First-principles data

- aluminum nitride (AlN), Hf_{Al}-Ca_{Al} associate, charge +1, spin 1/2, about C1 symmetry, nucleus: Ca with 5 N at 2.16 to 2.76 Å, part of the defect, 2.19 Å from the atom with the most spin: PBEsol on HSE06 geometries (remark: the isotropic part lacks core polarization) isotropic ⁴³Ca hyperfine coupling a 3.05 MHz, axial ⁴³Ca hyperfine coupling b (A∥ = a + 2b) -9.34 MHz